compound & symmetry & theory & remark & heat of formation [eV atom⁻¹] & expt. \\
\hline
V4MoC4 & I4/m & LDA & doubtful: it includes the strain energy of another functional's geometry & -0.55 & - \\
ScAg$_2$Sb & P4/mmm & OFR2 & - & -0.38 & - \\
FeCo & Amm2 & AM05 & doubtful: it includes the strain energy of another functional's geometry & 0.06 & - \\
Fe$_2$Mn$_2$Al & R$\bar{3}$m & LDA & doubtful: it includes the strain energy of another functional's geometry & 0.24 & - \\
BaZn$_2$GeSn & I4mm & PBEsol & - & -0.41 & - \\
Ca4AuGa & P4/mmm & HSE06 & - & -0.41 & - \\
chalcopyrite silver gallium selenide & I$\bar{4}$2d & LDA & - & -0.40 & formation enthalpy = -239.4 kJ/mol (298 K, EMF) \\
Na$_3$LiCu$_4$S$_4$ & C2/m & PBEsol & - & -0.68 & - \\
In$_4$AlAs$_2$P$_3$ & Imm2 & HSE06 & doubtful: it includes the strain energy of another functional's geometry & -0.39 & - \\
HfVSi$_2$O$_7$ & C2 & r²SCAN & - & -3.07 & - \\
CaLaGaSi & Amm2 & SCAN & doubtful: it includes the strain energy of another functional's geometry & -0.67 & - \\
TaIr & Pnma & PBEsol & - & -0.55 & - \\